Relaxed structures from a DFT study of Cu on Al's site in GaAl3P4 (P-43m)

They can include metastable forms and reference structures, such as a clean host or a free molecule. Learned potentials proposed many of the starting structures, and made any amorphous part.

A periodic cell (Al17CuGa6P24, charge -2), relaxed in r2SCAN:
48
Lattice="-5.4726 -5.4726 5.4726 -5.4726 5.4726 5.4726 -5.4726 0 -10.9453" pbc="T T T"
P -6.839 -1.362 -9.575
Al -8.176 0.021 -8.159
P -6.8 1.408 -6.884
P -9.573 -1.375 -6.838
Ga -5.535 0.02 -5.501
Al -8.177 2.686 -5.502
Al -8.243 -2.786 -5.442
Ga -10.979 -0.042 -5.434
P -9.621 -4.064 -4.062
P -12.27 -1.414 -4.061
P -6.859 -1.378 -4.096
P -9.578 1.365 -4.102
P -4.109 1.367 -4.111
Al -13.64 -0.034 -2.772
Cu -10.948 -2.745 -2.739
Al -5.491 -2.734 -2.738
Al -8.252 -0.034 -2.702
Al -2.738 0.018 -2.735
Al -10.948 2.726 -2.736
P -6.859 -4.103 -1.371
P -15.031 -1.378 -1.376
P -9.621 -1.414 -1.414
P -4.107 -1.366 -1.371
P -12.315 1.364 -1.369
P -6.848 1.374 -1.37
P -9.582 4.109 -1.371
Al -8.252 -2.696 -0.033
Ga -16.357 0.02 0.026
Ga -10.913 -0.044 -0.04
Ga -5.474 0.011 0.009
Al -8.219 2.746 -0.004
P -12.321 -1.374 1.365
P -6.848 -1.371 1.374
P -9.586 1.376 1.37
P -4.091 1.369 1.374
P -6.841 4.108 1.372
Al -10.951 -2.733 2.724
Al -5.471 -2.733 2.747
Al -13.718 0.022 2.687
Al -8.211 0.016 2.737
Al -5.458 2.74 2.739
P -6.839 -4.104 4.113
P -9.574 -1.373 4.099
P -6.836 1.376 4.103
Al -8.171 -2.696 5.507
Ga -10.947 0.011 5.462
Al -8.202 2.745 5.478
P -9.574 1.372 6.844

A periodic cell (Al17CuGa6P24), relaxed in r2SCAN:
48
Lattice="-5.4726 -5.4726 5.4726 -5.4726 5.4726 5.4726 -5.4726 0 -10.9453" pbc="T T T"
P -6.827 -1.324 -9.551
Al -8.179 0.09 -8.207
P -9.517 -1.348 -6.85
P -6.854 1.518 -6.816
P -9.607 4.114 -6.796
Al -8.146 -2.743 -5.51
Ga -5.466 0.08 -5.49
Ga -10.946 -5.388 -5.441
Ga -10.942 -0.086 -5.44
Al -8.268 2.742 -5.411
P -9.561 -3.963 -4.101
P -6.814 -1.356 -4.129
P -9.607 1.322 -4.065
Cu -10.945 -2.73 -2.728
Al -13.658 -0.08 -2.725
Al -8.236 -0.081 -2.731
Al -2.737 -0.01 -2.725
Al -10.946 2.743 -2.724
Al -5.516 2.728 -2.728
P -4.091 -1.385 -1.352
P -12.283 1.319 -1.387
P -6.881 1.333 -1.369
P -9.585 4.145 -1.376
P -6.813 -4.085 -1.342
P -9.574 -1.513 -1.348
Ga -10.94 -0.085 -0.013
Ga -5.479 -0.01 0.005
Al -8.226 2.742 -0.013
Al -8.168 -2.746 0.056
P -9.573 -4.091 1.403
P -6.812 -1.375 1.403
P -12.362 -1.347 1.404
P -9.572 1.34 1.353
P -4.127 1.383 1.364
P -6.853 4.089 1.378
Al -8.205 -0.006 2.746
Al -10.927 2.736 2.727
Al -5.425 -2.739 2.751
Al -13.7 0.088 2.756
Al -5.488 2.732 2.767
P -6.845 -4.088 4.09
P -9.603 -1.372 4.086
P -6.842 1.34 4.146
Al -8.253 -2.747 5.435
Ga -10.938 -0.01 5.487
Al -8.19 2.742 5.509
P -6.854 -1.508 6.84
P -9.54 1.336 6.863

A periodic cell (Al17CuGa6P24, atomic moments summing to 1.2 μB), relaxed in r2SCAN:
48
Lattice="-5.4726 -5.4726 5.4726 -5.4726 5.4726 5.4726 -5.4726 0 -10.9453" pbc="T T T"
P -6.845 -1.346 -9.56
Al -8.218 0.026 -8.198
P -6.872 1.447 -6.867
P -9.577 -1.369 -6.837
P -9.599 4.119 -6.816
Al -8.187 -2.739 -5.482
Ga -5.472 0.05 -5.52
Al -8.232 2.74 -5.461
Ga -10.942 -5.424 -5.43
Ga -10.948 -0.047 -5.427
P -9.544 -4.035 -4.074
P -6.822 -1.352 -4.134
P -9.587 1.363 -4.094
P -12.315 -1.418 -4.028
Cu -10.947 -2.807 -2.75
Al -8.208 -0.017 -2.758
Al -13.691 -0.009 -2.717
Al -2.736 0.005 -2.734
Al -10.946 2.743 -2.736
Al -5.471 2.73 -2.735
P -9.592 -1.425 -1.438
P -4.097 -1.376 -1.374
P -12.305 1.365 -1.378
P -6.854 1.36 -1.377
P -9.572 4.124 -1.386
Al -8.211 -2.751 -0.029
Ga -10.948 -0.047 -0.045
Ga -5.479 -0.008 -0.006
Al -8.216 2.742 -0.012
P -9.574 1.348 1.344
P -9.572 -4.097 1.362
P -12.312 -1.373 1.369
P -6.855 -1.375 1.357
P -4.131 1.366 1.376
P -6.849 4.098 1.375
Al -5.477 -2.736 2.736
Al -13.669 0.022 2.723
Al -8.212 -0.005 2.735
Al -10.937 2.737 2.713
Al -5.486 2.735 2.761
P -6.846 -4.092 4.114
P -9.567 -1.377 4.115
P -6.849 1.345 4.131
P -12.291 1.367 4.097
Al -8.212 -2.749 5.503
Ga -10.941 -0.007 5.477
Al -8.204 2.742 5.488
P -9.573 1.366 6.85

A periodic cell (Al17CuGa6P24, charge +2, atomic moments summing to 1.1 μB), relaxed in r2SCAN:
48
Lattice="-5.4726 -5.4726 5.4726 -5.4726 5.4726 5.4726 -5.4726 0 -10.9453" pbc="T T T"
P -6.843 -1.35 -9.566
P -9.551 -1.356 -6.856
P -6.839 1.467 -6.847
Al -8.168 -2.708 -5.506
Ga -10.92 -0.036 -5.473
Ga -5.422 0.047 -5.492
Al -8.249 2.772 -5.44
P -9.589 -4.006 -4.086
P -12.309 -1.457 -4.089
P -6.818 -1.355 -4.132
P -9.594 1.344 -4.094
Al -8.211 -0.034 -2.771
Cu -10.948 -2.731 -2.738
Al -13.685 -0.033 -2.706
Al -2.736 -0.012 -2.737
Al -10.947 2.746 -2.734
Al -5.498 2.725 -2.725
P -9.595 -1.464 -1.376
P -4.096 -1.373 -1.366
P -12.302 1.346 -1.378
P -6.871 1.337 -1.374
P -9.575 4.122 -1.38
Al -8.173 -2.771 0.027
Ga -10.972 -0.035 -0.003
Ga -5.479 -0.015 -0.008
Al -8.208 2.734 -0.01
P -9.561 1.343 1.346
P -9.577 -4.089 1.387
P -12.341 -1.353 1.39
P -6.835 -1.37 1.371
P -4.134 1.382 1.366
P -6.848 4.099 1.368
Al -5.45 -2.743 2.721
Al -8.211 -0.02 2.736
Al -2.726 0.052 2.699
Al -10.921 2.731 2.718
Al -13.686 0.05 2.772
Al -5.501 2.731 2.755
P -6.844 -4.084 4.088
P -9.588 -1.374 4.098
P -6.857 1.34 4.129
P -12.285 1.384 4.109
P -4.134 4.117 4.132
Al -8.247 -2.768 5.446
Ga -5.522 -5.426 5.484
Ga -10.939 -0.016 5.477
Al -8.212 2.731 5.483
P -9.554 1.341 6.846

A periodic cell (Al17CuGa6P24, charge +4), relaxed in r2SCAN with forces of up to 0.12 eV/Å left:
48
Lattice="-5.4726 -5.4726 5.4726 -5.4726 5.4726 5.4726 -5.4726 0 -10.9453" pbc="T T T"
P -6.945 1.331 -6.871
P -9.638 4.12 -6.737
Al -8.185 -2.578 -5.457
Ga -10.829 0.011 -5.474
Ga -5.445 0.038 -5.498
Al -8.228 2.742 -5.434
P -10.19 -3.487 -4.35
P -11.741 -1.955 -4.299
P -6.811 -1.311 -4.083
P -9.563 1.357 -4.062
Al -2.791 -0.065 -2.8
Al -10.96 2.738 -2.752
Al -8.116 0.086 -2.719
Al -13.973 0.278 -2.416
Cu -10.971 -2.684 -2.211
P -4.106 -1.389 -1.379
P -9.493 -1.295 -1.398
P -6.785 1.415 -1.355
P -9.607 4.078 -1.36
P -12.312 1.413 -1.287
Al -8.188 -2.774 -0.014
Ga -10.928 0.015 0.023
Ga -5.473 -0.011 -0.022
Ga -0.177 0.009 0.006
Al -8.192 2.709 0.015
P -9.572 -4.09 1.336
P -12.258 -1.399 1.343
P -6.857 -1.352 1.325
P -1.412 -1.399 1.376
P -9.532 1.34 1.38
P -4.146 1.361 1.387
P -6.838 4.083 1.366
Al -5.52 -2.764 2.659
Al -2.772 -0.016 2.674
Al -10.908 2.73 2.7
Al -10.87 -2.742 2.763
Al -8.17 -0.021 2.762
Al -5.505 2.73 2.763
Al -13.399 -0.286 3.008
P -6.909 -4.129 3.984
P -4.132 -1.401 4.021
P -12.264 1.381 4.099
P -9.509 -1.375 4.152
P -6.814 1.317 4.162
Al -8.204 2.724 5.438
Al -8.236 -2.861 5.459
Ga -10.934 -0.058 5.483
P -9.568 1.353 6.801

A periodic cell (Al17CuGa6P24, charge -1, atomic moments summing to 0.6 μB), relaxed in r2SCAN:
48
Lattice="-5.4726 -5.4726 5.4726 -5.4726 5.4726 5.4726 -5.4726 0 -10.9453" pbc="T T T"
P -6.834 -1.343 -9.566
Al -8.185 0.055 -8.192
P -6.836 1.46 -6.851
P -9.547 -1.36 -6.845
Al -8.19 -2.763 -5.484
Ga -5.497 0.054 -5.502
Al -8.23 2.717 -5.459
Ga -10.919 -5.419 -5.448
Ga -10.967 -0.061 -5.443
P -9.584 -4.018 -4.094
P -12.307 -1.458 -4.09
P -6.833 -1.364 -4.121
P -9.594 1.341 -4.089
Al -13.653 -0.056 -2.752
Cu -10.944 -2.746 -2.74
Al -8.244 -0.059 -2.722
Al -2.737 0.003 -2.735
Al -10.947 2.734 -2.736
Al -5.502 2.734 -2.745
P -6.839 -4.094 -1.361
P -9.592 -1.46 -1.376
P -4.102 -1.374 -1.367
P -12.299 1.341 -1.385
P -6.864 1.35 -1.375
P -9.584 4.129 -1.381
Al -8.207 -2.722 0.013
Ga -10.924 -0.058 -0.03
Ga -5.478 -0.001 0.006
Al -8.222 2.745 -0.015
P -9.578 -4.098 1.38
P -12.342 -1.36 1.374
P -6.832 -1.373 1.388
P -9.578 1.362 1.356
P -4.11 1.38 1.359
P -6.846 4.099 1.368
Al -5.448 -2.734 2.745
Al -8.211 0.006 2.737
Al -13.706 0.054 2.714
Al -10.947 2.737 2.726
Al -5.476 2.734 2.748
P -6.842 -4.096 4.094
P -9.591 -1.375 4.085
P -6.844 1.361 4.121
P -4.116 4.106 4.118
Al -8.213 -2.72 5.461
Ga -10.942 0 5.467
Al -8.2 2.745 5.491
P -9.56 1.354 6.849

A periodic cell (Al17CuGa6P24, charge +1, atomic moments summing to 1.7 μB), relaxed in r2SCAN:
48
Lattice="-5.4726 -5.4726 5.4726 -5.4726 5.4726 5.4726 -5.4726 0 -10.9453" pbc="T T T"
P -6.848 -1.376 -9.565
P -6.816 1.396 -6.852
P -9.569 -1.362 -6.842
P -9.584 4.113 -6.818
Al -8.213 -2.714 -5.46
Ga -10.923 -0.009 -5.461
Ga -5.439 0.009 -5.475
Al -8.202 2.759 -5.464
P -9.608 -4.071 -4.065
P -12.28 -1.399 -4.064
P -6.834 -1.361 -4.104
P -9.572 1.372 -4.102
Al -8.211 -0.004 -2.752
Cu -10.945 -2.739 -2.721
Al -13.675 -0.007 -2.7
Al -2.736 -0.003 -2.727
Al -10.944 2.738 -2.725
Al -5.476 2.732 -2.712
P -9.605 -1.399 -1.387
P -4.1 -1.374 -1.364
P -6.853 1.353 -1.36
P -9.568 4.097 -1.359
P -12.319 1.373 -1.347
Al -8.211 -2.759 0.004
Ga -10.963 -0.009 0.006
Ga -5.473 -0.011 0.003
Ga -0.035 0.011 0.021
Al -8.199 2.73 0.013
P -9.578 -4.097 1.386
P -12.32 -1.36 1.392
P -6.848 -1.373 1.367
P -9.565 1.354 1.37
P -4.115 1.371 1.379
P -6.841 4.102 1.385
Al -5.466 -2.742 2.732
Al -8.206 -0.012 2.746
Al -2.726 0.015 2.722
Al -10.937 2.731 2.735
Al -13.689 0.016 2.772
Al -5.481 2.732 2.758
P -6.839 -4.096 4.107
P -9.565 -1.374 4.124
P -12.301 1.372 4.114
P -6.848 1.354 4.125
Al -8.203 -2.758 5.491
Ga -10.941 -0.012 5.484
Al -8.216 2.728 5.482
P -9.564 1.35 6.852

A periodic cell (Al17CuGa6P24, charge +3, atomic moments summing to 0.6 μB), relaxed in r2SCAN with forces of up to 0.18 eV/Å left:
48
Lattice="-5.4726 -5.4726 5.4726 -5.4726 5.4726 5.4726 -5.4726 0 -10.9453" pbc="T T T"
P -6.899 -1.367 -9.505
P -6.913 1.466 -6.809
Al -8.143 -2.551 -5.521
Ga -5.407 0.124 -5.542
Al -8.31 2.738 -5.428
P -6.696 -1.287 -4.175
P -9.654 1.349 -4.082
P -9.205 -3.604 -3.66
Al -8.173 0.005 -2.887
Cu -11.202 -2.849 -2.846
Al -2.753 0.007 -2.753
Al -5.49 2.717 -2.705
Al -10.938 2.762 -2.71
P -9.148 -2.123 -2.091
P -6.909 1.326 -1.395
P -12.362 1.402 -1.366
P -9.581 4.129 -1.365
P -4.08 -1.339 -1.345
Al -8.116 -2.88 0.013
Ga -5.506 -0.008 -0.023
Al -8.201 2.76 -0.022
Ga -11.257 0.296 0.315
P -6.879 -1.372 1.326
P -9.576 -4.063 1.371
P -12.378 -1.389 1.407
P -9.528 1.368 1.37
P -4.174 1.369 1.363
P -6.853 4.106 1.379
Al -5.48 -2.713 2.714
Al -2.799 0.071 2.736
Al -5.537 2.702 2.746
Al -10.874 2.781 2.739
Al -8.222 -0.047 2.756
Al -13.607 -0.01 2.875
P -6.88 -4.039 4.093
P -9.587 -1.4 4.109
P -4.147 -1.318 4.106
P -12.14 1.325 4.133
P -6.893 1.342 4.132
P -4.148 4.102 4.13
Ga -5.791 5.252 5.255
Al -8.278 -2.756 5.503
Ga -10.871 -0.043 5.543
Ga -5.536 -0.032 5.508
Al -8.244 2.718 5.493
P -6.93 -1.384 6.889
P -9.575 1.371 6.89
Al -8.263 -0.002 8.245

A periodic cell (Al17CuGa6P24, charge +3, atomic moments summing to 1.7 μB), relaxed in r2SCAN:
48
Lattice="-5.4726 -5.4726 5.4726 -5.4726 5.4726 5.4726 -5.4726 0 -10.9453" pbc="T T T"
P -6.886 -1.394 -9.523
P -6.921 1.361 -6.804
Al -8.188 -2.573 -5.473
Ga -5.399 0.072 -5.529
Al -8.274 2.737 -5.44
P -6.716 -1.319 -4.153
P -9.627 1.345 -4.093
P -9.288 -3.528 -3.54
Al -8.151 0.007 -2.86
Al -2.754 0.002 -2.772
Cu -11.29 -2.725 -2.719
Al -10.933 2.743 -2.715
Al -5.483 2.723 -2.717
P -9.278 -1.934 -1.945
P -4.076 -1.345 -1.363
P -6.877 1.335 -1.392
P -12.376 1.413 -1.351
P -9.572 4.109 -1.366
Al -8.124 -2.841 -0.006
Ga -5.49 -0.015 -0.027
Al -8.186 2.742 -0.024
Ga -11.229 0.268 0.281
P -6.862 -1.373 1.331
P -9.578 -4.066 1.354
P -12.378 -1.374 1.406
P -9.522 1.361 1.364
P -4.148 1.355 1.358
P -6.845 4.1 1.368
Al -5.481 -2.728 2.705
Al -8.209 -0.048 2.745
Al -2.794 0.02 2.722
Al -5.512 2.703 2.724
Al -10.879 2.761 2.74
Al -13.633 0.015 2.871
P -6.869 -4.067 4.082
P -9.57 -1.402 4.102
P -4.155 -1.344 4.107
P -12.166 1.338 4.13
P -6.879 1.354 4.106
P -4.118 4.088 4.107
Ga -5.784 5.217 5.23
Al -8.254 -2.772 5.488
Ga -10.882 -0.06 5.514
Ga -5.513 0.003 5.475
Al -8.24 2.711 5.47
P -6.917 -1.348 6.838
P -9.579 1.364 6.862
Al -8.251 0.018 8.242

A periodic cell (Al35CuGa12P48, charge -2), relaxed in r2SCAN:
96
Lattice="5.4726 10.9453 5.4726 5.4726 5.4726 -10.9453 -5.4726 10.9453 -5.4726" pbc="T T T"
P 1.332 17.825 -15.004
Al 2.738 10.939 -13.674
Al 0.002 13.693 -13.681
P 4.099 12.315 -12.317
P 1.363 15.06 -12.317
P 4.082 17.783 -12.322
Al 2.721 13.679 -10.961
Ga -0.057 16.449 -10.985
Al 2.694 19.191 -10.985
Al 2.779 8.244 -10.906
Ga 0.012 10.943 -10.945
Ga 5.422 10.9 -10.908
Al -2.733 13.676 -10.94
Ga 5.465 21.891 -10.945
P 1.377 12.31 -9.572
P 6.839 12.297 -9.574
P -1.37 15.038 -9.568
P 4.102 15.039 -9.582
P 1.367 17.782 -9.592
P 6.841 17.773 -9.569
P 4.104 20.511 -9.579
P 6.843 23.254 -9.573
P 4.149 9.525 -9.53
Al 2.774 10.896 -8.251
Al 2.775 5.492 -8.161
Al 0.023 8.197 -8.21
Cu 5.472 8.199 -8.211
Al -2.725 10.932 -8.205
Al 8.17 10.898 -8.169
Al -0.004 13.663 -8.218
Al 5.472 13.663 -8.21
Al 2.723 16.411 -8.226
Al 8.222 16.413 -8.194
Al -0.001 19.143 -8.227
Al 5.474 19.158 -8.209
Al 2.74 21.886 -8.216
P 4.139 6.881 -6.89
P 6.796 9.526 -6.888
P 4.103 17.774 -6.854
P 1.383 9.564 -6.843
P -1.364 12.311 -6.845
P 4.104 12.298 -6.848
P 1.368 15.036 -6.847
P 6.843 15.039 -6.84
P 9.578 17.778 -6.827
P 1.368 20.514 -6.844
P 6.844 20.51 -6.842
P 4.105 23.255 -6.846
Ga 0.009 5.468 -5.463
Al -2.73 8.203 -5.473
Al 2.772 8.154 -5.507
Ga 0.005 10.928 -5.485
Ga 5.522 10.902 -5.51
Al 2.742 13.66 -5.484
Al 8.225 13.684 -5.457
Ga -0.01 16.399 -5.471
Ga 5.485 16.42 -5.463
Al 2.742 19.143 -5.479
Ga -5.413 10.974 -5.434
Al -2.771 13.626 -5.439
P 1.375 6.837 -4.091
P -1.362 9.567 -4.105
P 4.105 9.566 -4.118
P 1.37 12.307 -4.1
P 6.844 12.316 -4.101
P -1.381 15.039 -4.105
P 4.103 15.036 -4.106
P 9.583 15.06 -4.102
P 1.37 17.78 -4.109
P 6.863 17.778 -4.099
P 4.11 20.508 -4.107
Al -2.774 10.966 -2.785
Al 0.001 2.724 -2.716
Al 2.724 5.446 -2.728
Al -0.009 8.192 -2.74
Al 2.74 10.92 -2.749
Al -0.017 13.67 -2.739
Al 5.482 13.673 -2.733
Al 2.737 16.406 -2.739
Al 0.005 19.144 -2.729
P 1.366 4.091 -1.354
P 4.101 6.836 -1.375
P 1.364 9.565 -1.372
P 4.093 12.31 -1.376
P 1.367 15.039 -1.371
P 6.837 15.037 -1.364
P -1.377 17.785 -1.378
P 4.104 17.778 -1.375
P 1.377 20.507 -1.379
Al 2.724 8.187 0.005
Ga -0.013 10.947 -0.013
Ga 5.469 10.94 0
Al 2.732 13.671 0.006
P 4.102 9.563 1.367
P 6.844 12.305 1.373
P 4.105 15.037 1.372

A periodic cell (Al35CuGa12P48, atomic moments summing to 1.2 μB), relaxed in r2SCAN with forces of up to 0.12 eV/Å left:
96
Lattice="5.4726 10.9453 5.4726 5.4726 5.4726 -10.9453 -5.4726 10.9453 -5.4726" pbc="T T T"
P 1.346 17.832 -14.979
Al 0 13.694 -13.681
Al 2.731 16.437 -13.674
Al 2.716 21.854 -13.677
P 1.371 15.054 -12.31
P 4.089 23.251 -12.316
Ga -0.001 16.451 -10.968
Ga 5.473 5.521 -10.908
Al 2.732 8.244 -10.944
Ga 5.446 10.924 -10.924
Ga -0.005 10.954 -10.95
Al 2.735 13.684 -10.947
Al 2.745 19.154 -10.941
P 4.106 9.534 -9.559
P 1.364 12.318 -9.573
P 6.836 12.298 -9.569
P 4.107 15.045 -9.573
P -1.374 15.061 -9.586
P 1.376 17.783 -9.57
P 4.109 20.525 -9.572
P 6.839 23.265 -9.575
Al 2.759 5.508 -8.219
Cu 5.457 8.267 -8.239
Al 2.741 10.925 -8.237
Al -2.746 10.951 -8.206
Al -0.009 13.693 -8.212
Al 5.475 13.674 -8.207
Al 2.737 16.412 -8.205
Al 0.002 19.147 -8.212
Al 5.474 19.158 -8.21
Al 2.732 21.889 -8.213
P 4.158 6.888 -6.881
P 6.838 9.497 -6.858
P 4.105 12.298 -6.856
P 6.832 20.533 -6.853
P 4.097 23.268 -6.851
P 1.364 9.579 -6.848
P -1.384 12.32 -6.836
P 1.37 15.042 -6.839
P 6.841 15.052 -6.843
P 4.102 17.791 -6.844
P 9.572 17.803 -6.835
P 1.364 20.522 -6.844
Al 2.735 2.746 -5.482
Al -2.74 8.219 -5.466
Al 2.754 8.218 -5.498
Ga -0.002 10.95 -5.475
Ga 5.48 10.905 -5.511
Al 2.743 13.668 -5.479
Al 8.208 13.684 -5.475
Ga 0.003 16.419 -5.469
Ga 5.475 16.423 -5.472
Al 2.734 19.158 -5.473
Al -2.752 13.692 -5.447
P 1.376 6.844 -4.114
P -1.368 9.584 -4.102
P 4.11 9.571 -4.109
P 1.377 12.309 -4.104
P 6.842 12.302 -4.123
P -1.359 15.046 -4.098
P 4.103 15.049 -4.11
P 9.575 15.058 -4.107
P 1.368 17.795 -4.097
P 6.841 17.801 -4.108
P 4.096 20.531 -4.104
Al 5.48 13.682 -2.753
Al 0.001 2.74 -2.731
Al -2.735 5.478 -2.738
Al 2.735 5.474 -2.736
Al 0.005 8.216 -2.736
Al 2.746 10.941 -2.739
Al 0.008 13.675 -2.732
Al 2.736 16.417 -2.736
Al -0.007 19.158 -2.725
Al 5.467 19.159 -2.741
P 1.364 4.108 -1.36
P -1.367 6.842 -1.369
P 4.101 6.84 -1.366
P 1.38 9.573 -1.365
P -1.356 12.312 -1.362
P 4.11 12.322 -1.375
P 1.373 15.048 -1.367
P 6.85 15.066 -1.383
P 4.096 17.797 -1.372
P 1.359 20.54 -1.351
Al 2.735 8.197 0.01
Ga 0.008 10.941 0.006
Ga 5.473 10.948 0
Al 2.742 13.682 0.003
Ga -0.001 16.42 0
Ga 5.472 16.424 -0.007
P 4.103 9.576 1.372
P 1.377 12.315 1.375
P 6.841 12.325 1.366
P 4.11 15.053 1.367
Al 2.744 10.948 2.746

A periodic cell (Al35CuGa12P48, charge -1, atomic moments summing to 0.6 μB), relaxed in r2SCAN:
96
Lattice="5.4726 10.9453 5.4726 5.4726 5.4726 -10.9453 -5.4726 10.9453 -5.4726" pbc="T T T"
P 1.367 17.861 -15.028
Al 2.734 10.95 -13.68
Al 0.003 13.706 -13.682
Al 2.698 21.825 -13.664
P 4.099 12.314 -12.311
P 1.367 15.075 -12.319
P 4.082 23.245 -12.323
Ga 0.004 10.954 -10.95
Al 2.725 13.685 -10.958
Ga -0.028 16.469 -10.977
Al 2.74 8.235 -10.947
Ga 5.432 10.892 -10.919
Al 2.737 19.161 -10.942
Ga 5.47 21.897 -10.944
P 4.115 9.5 -9.556
P 1.38 12.311 -9.576
P 6.835 12.284 -9.574
P 4.106 15.037 -9.579
P -1.366 15.06 -9.583
P 1.375 17.782 -9.57
P 4.113 20.523 -9.571
Al 2.776 5.53 -8.19
Al 0.006 8.207 -8.211
Cu 5.476 8.205 -8.221
Al 2.762 10.894 -8.242
Al 0.004 13.678 -8.226
Al 5.473 13.658 -8.21
Al 2.736 16.405 -8.213
Al 0.003 19.149 -8.211
Al 5.474 19.154 -8.21
Al 2.741 21.893 -8.213
P 4.125 6.934 -6.852
P -1.359 12.314 -6.861
P 4.105 12.288 -6.851
P 6.831 20.525 -6.855
P 6.82 9.483 -6.849
P 1.367 9.575 -6.843
P 1.373 15.036 -6.843
P 6.84 15.041 -6.844
P 4.101 17.782 -6.849
P 9.57 17.79 -6.846
P 1.372 20.523 -6.842
P 4.102 23.272 -6.849
Al 2.74 2.747 -5.473
Ga 0.003 5.477 -5.472
Al -2.736 8.218 -5.474
Al 2.732 8.195 -5.472
Ga 0 10.941 -5.479
Ga 5.499 10.892 -5.503
Al -2.737 13.656 -5.478
Al 2.745 13.658 -5.48
Al 8.221 13.689 -5.464
Ga 0 16.407 -5.472
Ga 5.478 16.418 -5.471
Al 2.74 19.151 -5.475
Ga -5.439 11.003 -5.444
P 1.362 6.841 -4.089
P -1.372 9.582 -4.103
P 4.104 9.571 -4.1
P 1.373 12.308 -4.1
P 6.845 12.311 -4.112
P -1.367 15.039 -4.109
P 4.105 15.041 -4.109
P 9.584 15.078 -4.104
P 1.369 17.787 -4.104
P 6.846 17.792 -4.11
P 4.107 20.521 -4.111
Al -2.761 10.985 -2.767
Al -0.001 2.735 -2.733
Al 2.728 5.46 -2.733
Al -0.012 8.206 -2.733
Al 2.74 10.931 -2.736
Al -0.003 13.675 -2.737
Al 5.487 13.683 -2.74
Al 2.737 16.411 -2.739
Al -0.005 19.147 -2.728
Al 2.739 21.886 -2.74
P 1.366 4.098 -1.366
P 4.103 6.836 -1.372
P 1.369 9.566 -1.364
P -1.37 12.313 -1.369
P 4.102 12.32 -1.375
P 1.367 15.049 -1.369
P 6.856 15.068 -1.377
P 4.098 17.788 -1.375
P 1.364 20.529 -1.369
Al 2.728 8.185 0.007
Ga -0.003 10.942 -0.002
Ga 5.47 10.943 -0.001
Al 2.736 13.681 0.003
P 4.101 9.566 1.368
P 1.371 12.31 1.371
P 6.842 12.316 1.365
P 4.102 15.052 1.366
P 1.369 17.797 1.371
Al 2.74 10.939 2.741

A periodic cell (Al35CuGa12P48, charge +1, atomic moments summing to 1.8 μB), relaxed in r2SCAN:
96
Lattice="5.4726 10.9453 5.4726 5.4726 5.4726 -10.9453 -5.4726 10.9453 -5.4726" pbc="T T T"
P 1.336 17.828 -15.037
Al 2.738 10.944 -13.678
Al 0.001 13.679 -13.682
Al 2.717 16.441 -13.678
P 4.106 12.308 -12.305
P 1.365 15.052 -12.315
P 4.09 23.253 -12.314
Ga 0.003 16.44 -10.959
Al 2.719 19.153 -10.962
Ga 5.463 5.491 -10.941
Al 2.755 8.204 -10.927
Ga 0.003 10.95 -10.944
Al 2.74 13.69 -10.941
Ga 5.471 16.429 -10.944
Ga 5.47 21.892 -10.944
P 1.389 12.302 -9.57
P 6.845 12.326 -9.571
P -1.369 15.052 -9.583
P 4.105 15.057 -9.576
P 1.365 17.794 -9.576
P 4.096 20.522 -9.586
P 4.158 9.544 -9.533
Al 2.746 5.491 -8.216
Al -0.006 8.216 -8.207
Cu 5.484 8.192 -8.199
Al 2.759 10.936 -8.183
Al 0.009 13.689 -8.205
Al 5.477 13.696 -8.207
Al 2.741 16.426 -8.207
Al 0.004 19.16 -8.202
Al 5.475 19.161 -8.208
Al 2.739 21.887 -8.211
P 4.123 6.883 -6.866
P 6.797 9.557 -6.878
P 1.368 9.579 -6.84
P -1.376 12.317 -6.841
P 4.11 12.328 -6.838
P 1.373 15.057 -6.841
P 6.846 15.06 -6.837
P 4.101 17.801 -6.842
P 1.371 20.528 -6.84
P 6.854 20.524 -6.828
P 4.102 23.263 -6.842
Al 2.734 2.738 -5.474
Ga -0.002 5.477 -5.474
Al -2.737 8.212 -5.471
Al 2.745 8.226 -5.477
Ga 5.464 10.942 -5.482
Ga -0.001 10.955 -5.469
Al -2.741 13.699 -5.466
Al 2.737 13.694 -5.467
Al 8.207 13.687 -5.475
Ga 0 16.427 -5.473
Ga 5.471 16.429 -5.477
Al 2.734 19.16 -5.469
P 1.372 6.845 -4.108
P -1.378 9.587 -4.105
P 4.109 9.581 -4.101
P 1.374 12.319 -4.105
P 6.848 12.312 -4.108
P -1.365 15.051 -4.102
P 4.11 15.059 -4.104
P 9.582 15.056 -4.101
P 1.371 17.79 -4.099
P 6.842 17.797 -4.098
P 4.105 20.529 -4.106
Al 0.001 2.744 -2.745
Al 2.743 5.481 -2.739
Al 0.004 8.222 -2.732
Al 2.739 10.953 -2.735
Al 0.007 13.687 -2.735
Al 5.473 13.687 -2.742
Al 2.735 16.419 -2.733
Al -0.009 19.154 -2.739
Al 2.734 21.891 -2.737
P 1.368 4.107 -1.371
P 4.1 6.848 -1.369
P 1.369 9.587 -1.366
P -1.374 12.324 -1.377
P 4.106 12.322 -1.37
P 1.368 15.055 -1.366
P 6.85 15.059 -1.372
P 4.102 17.791 -1.371
P 1.364 20.525 -1.363
Ga 0.021 5.471 0.013
Al 2.739 8.22 -0.002
Ga 5.474 10.949 -0.002
Al 2.738 13.687 -0.001
P 4.103 9.584 1.372
P 1.37 12.324 1.369
P 6.842 12.316 1.372
P 4.102 15.055 1.368
P 1.372 17.789 1.37
Al 2.722 5.462 2.723
Al 2.732 10.952 2.732
P 4.105 12.324 4.099
